Compound & System & Functional & Average distance from each atom to its closest neighbor [Å] & Shortest Cu nearest-neighbour distance [Å] & Maximum first-shell Cu–neighbour separation r$_{max}$ [Å] \\
\hline
tolbachite (CuCl$_2$) & [100]–[010] shear strain: +4.5% & rev-vdW-DF2 & 2.283 & 2.283 & 2.292 \\